Computed values

* Nb2Si3C5 (P3m1, no. 156): MACE-MPA-0 (machine-learned potential) elastic stiffness coefficient c44 61.38 GPa, Hill-averaged Poisson ratio 0.306, longitudinal wave speed c_L in a polycrystal 7.505 km/s, S-wave velocity of the polycrystalline material 3.966 km/s, Θ_D (elastic) 573.9 K
* Pd5AlGe (P4/mmm, no. 123): MACE-MPA-0 (machine-learned potential) elastic stiffness coefficient c44 74.62 GPa, Hill-averaged Poisson ratio 0.331, longitudinal wave speed c_L in a polycrystal 4.920 km/s, S-wave velocity of the polycrystalline material 2.470 km/s, Θ_D (elastic) 330.0 K
* SrZrSO6 (P312, no. 149): MACE-MPA-0 (machine-learned potential) elastic stiffness coefficient c44 34.05 GPa, Hill-averaged Poisson ratio 0.304, longitudinal wave speed c_L in a polycrystal 6.064 km/s, S-wave velocity of the polycrystalline material 3.219 km/s, Θ_D (elastic) 449.6 K
* HfW3C2As2 (P3m1, no. 156): MACE-MPA-0 (machine-learned potential) elastic stiffness coefficient c44 103.5 GPa, Hill-averaged Poisson ratio 0.312, longitudinal wave speed c_L in a polycrystal 5.085 km/s, S-wave velocity of the polycrystalline material 2.656 km/s, Θ_D (elastic) 370.7 K
* LiIrIn2 (Fm-3m, no. 225): DFT-PBEsol elastic stiffness coefficient c44 76.90 GPa, Hill-averaged Poisson ratio 0.336, longitudinal wave speed c_L in a polycrystal 4.078 km/s, S-wave velocity of the polycrystalline material 2.026 km/s, Θ_D (elastic) 264.6 K
* ZrPdCuSn (F-43m, no. 216): hybrid DFT (HSE06) elastic stiffness coefficient c44 68.73 GPa, Hill-averaged Poisson ratio 0.377
* VCr3 (Fm-3m, no. 225): DFT-PBEsol elastic stiffness coefficient c44 83.82 GPa, Hill-averaged Poisson ratio 0.311, longitudinal wave speed c_L in a polycrystal 7.438 km/s, S-wave velocity of the polycrystalline material 3.897 km/s, Θ_D (elastic) 574.9 K
* LaFClI (R3m, no. 160): PET-MAD-S 1.6+D3(BJ) (machine-learned potential) elastic stiffness coefficient c44 6.06 GPa, Hill-averaged Poisson ratio 0.279
* Pb3Sn3S2Se4 (P-3m1, no. 164): SG4 elastic stiffness coefficient c44 51.46 GPa, Hill-averaged Poisson ratio 0.271, longitudinal wave speed c_L in a polycrystal 3.715 km/s, S-wave velocity of the polycrystalline material 2.081 km/s, Θ_D (elastic) 232.4 K
* CsInH4 (F-43m, no. 216): hybrid DFT (HSE06) elastic stiffness coefficient c44 3.06 GPa, Hill-averaged Poisson ratio 0.249, longitudinal wave speed c_L in a polycrystal 2.004 km/s, S-wave velocity of the polycrystalline material 1.159 km/s, Θ_D (elastic) 133.3 K
* Au2CuSn (R3m, no. 160): SevenNet-0 (machine-learned potential) elastic stiffness coefficient c44 5.03 GPa, Hill-averaged Poisson ratio 0.474, longitudinal wave speed c_L in a polycrystal 2.798 km/s, S-wave velocity of the polycrystalline material 0.619 km/s, Θ_D (elastic) 77.96 K
* Rb2AuCl (R3m, no. 160): PET-OMat-S (machine-learned potential) elastic stiffness coefficient c44 6.27 GPa, Hill-averaged Poisson ratio 0.308, longitudinal wave speed c_L in a polycrystal 2.066 km/s, S-wave velocity of the polycrystalline material 1.088 km/s, Θ_D (elastic) 105.0 K
* half-Heusler TiIrAs (F-43m): DFT-PBEsol elastic stiffness coefficient c44 81.67 GPa, Hill-averaged Poisson ratio 0.341, longitudinal wave speed c_L in a polycrystal 5.163 km/s, S-wave velocity of the polycrystalline material 2.536 km/s, Θ_D (elastic) 330.4 K
* ZrAlGe (P-62m, no. 189): PET-OMat-S (machine-learned potential) (remark: doubtful: the cell is unstable against strain in DFT) elastic stiffness coefficient c44 36.82 GPa, Hill-averaged Poisson ratio 0.378, longitudinal wave speed c_L in a polycrystal 4.950 km/s, S-wave velocity of the polycrystalline material 2.194 km/s, Θ_D (elastic) 281.6 K
* HfPdZn2 (F-43m, no. 216): hybrid DFT (HSE06) elastic stiffness coefficient c44 63.04 GPa, Hill-averaged Poisson ratio 0.388
* Sr2PtH4 (I4/mmm, no. 139): PET-OMAD-S (machine-learned potential) elastic stiffness coefficient c44 19.73 GPa, Hill-averaged Poisson ratio 0.254, longitudinal wave speed c_L in a polycrystal 3.540 km/s, S-wave velocity of the polycrystalline material 2.034 km/s, Θ_D (elastic) 278.5 K
* W3Rh (Pm-3m, no. 221): AM05 elastic stiffness coefficient c44 153.8 GPa, Hill-averaged Poisson ratio 0.363, longitudinal wave speed c_L in a polycrystal 4.996 km/s, S-wave velocity of the polycrystalline material 2.318 km/s, Θ_D (elastic) 315.4 K
* NiZnGa (P4_2/mmc, no. 131): SevenNet-0 (machine-learned potential) elastic stiffness coefficient c44 31.27 GPa, Hill-averaged Poisson ratio 0.371, longitudinal wave speed c_L in a polycrystal 4.654 km/s, S-wave velocity of the polycrystalline material 2.108 km/s, Θ_D (elastic) 285.7 K
* In2AlNP2 (P3m1): hybrid DFT (HSE06) elastic stiffness coefficient c44 34.94 GPa, Hill-averaged Poisson ratio 0.298, Vickers hardness predicted by an empirical model 6.367 GPa, longitudinal wave speed c_L in a polycrystal 5.660 km/s, S-wave velocity of the polycrystalline material 3.038 km/s, Θ_D (elastic) 371.2 K
* Rb2LiOCl (P4/mmm, no. 123): PET-MAD-S 1.6 (machine-learned potential) elastic stiffness coefficient c44 9.96 GPa, Hill-averaged Poisson ratio 0.269, longitudinal wave speed c_L in a polycrystal 3.961 km/s, S-wave velocity of the polycrystalline material 2.227 km/s, Θ_D (elastic) 256.4 K
* LiSrSb (P-6m2, no. 187): SevenNet-l3i5 (machine-learned potential) elastic stiffness coefficient c44 12.94 GPa, Hill-averaged Poisson ratio 0.289, longitudinal wave speed c_L in a polycrystal 3.673 km/s, S-wave velocity of the polycrystalline material 2.001 km/s, Θ_D (elastic) 215.5 K
* B2CSe (I-42d, no. 122): PET-OMAD-S (machine-learned potential) elastic stiffness coefficient c44 212.0 GPa, Hill-averaged Poisson ratio 0.147, longitudinal wave speed c_L in a polycrystal 9.585 km/s, S-wave velocity of the polycrystalline material 6.163 km/s, Θ_D (elastic) 944.3 K
* Hf5Pt3 (P-4m2, no. 115): PET-MAD-S 1.6 (machine-learned potential) elastic stiffness coefficient c44 20.60 GPa, Hill-averaged Poisson ratio 0.374, longitudinal wave speed c_L in a polycrystal 3.550 km/s, S-wave velocity of the polycrystalline material 1.593 km/s, Θ_D (elastic) 202.3 K
* MgCd2ZnO4 (R3m, no. 160): MACE-MPA-0 (machine-learned potential) elastic stiffness coefficient c44 16.47 GPa, Hill-averaged Poisson ratio 0.383, longitudinal wave speed c_L in a polycrystal 4.972 km/s, S-wave velocity of the polycrystalline material 2.167 km/s, Θ_D (elastic) 298.3 K
* V2IrC (R-3m, no. 166): PET-OMat-S (machine-learned potential) elastic stiffness coefficient c44 123.3 GPa, Hill-averaged Poisson ratio 0.267, longitudinal wave speed c_L in a polycrystal 6.447 km/s, S-wave velocity of the polycrystalline material 3.635 km/s, Θ_D (elastic) 531.2 K
* Sr2PtZn (R3m, no. 160): MACE-MPA-0 (machine-learned potential) elastic stiffness coefficient c44 7.59 GPa, Hill-averaged Poisson ratio 0.295, longitudinal wave speed c_L in a polycrystal 2.639 km/s, S-wave velocity of the polycrystalline material 1.422 km/s, Θ_D (elastic) 146.6 K
* Cd3Hg3S2Se4 (P3m1, no. 156): DFT-PBEsol elastic stiffness coefficient c44 12.65 GPa, Hill-averaged Poisson ratio 0.375, longitudinal wave speed c_L in a polycrystal 3.318 km/s, S-wave velocity of the polycrystalline material 1.485 km/s, Θ_D (elastic) 165.6 K
* Ti5NbN6 (P-3m1): SevenNet-l3i5 (machine-learned potential) elastic stiffness coefficient c44 147.3 GPa, Hill-averaged Poisson ratio 0.304, longitudinal wave speed c_L in a polycrystal 8.800 km/s, S-wave velocity of the polycrystalline material 4.673 km/s, Θ_D (elastic) 725.7 K
* TiZn2Sn (P4/mmm, no. 123): PET-OMAD-S (machine-learned potential) elastic stiffness coefficient c44 65.44 GPa, Hill-averaged Poisson ratio 0.253, longitudinal wave speed c_L in a polycrystal 4.889 km/s, S-wave velocity of the polycrystalline material 2.811 km/s, Θ_D (elastic) 367.0 K
* Sr3AsFBr2 (P4/mmm): PET-MAD-S 1.6 (machine-learned potential) elastic stiffness coefficient c44 13.61 GPa, Hill-averaged Poisson ratio 0.232, longitudinal wave speed c_L in a polycrystal 4.001 km/s, S-wave velocity of the polycrystalline material 2.365 km/s, Θ_D (elastic) 244.3 K
* Ca2CoPt3 (R-3m): PET-OMat-S (machine-learned potential) (remark: not the ground state) elastic stiffness coefficient c44 39.49 GPa, Hill-averaged Poisson ratio 0.292, longitudinal wave speed c_L in a polycrystal 4.088 km/s, S-wave velocity of the polycrystalline material 2.215 km/s, Θ_D (elastic) 280.9 K
* TaNi2Sn (Fm-3m, no. 225): DFT (LDA) elastic stiffness coefficient c44 90.91 GPa, Hill-averaged Poisson ratio 0.391, longitudinal wave speed c_L in a polycrystal 4.770 km/s, S-wave velocity of the polycrystalline material 2.014 km/s, Θ_D (elastic) 281.7 K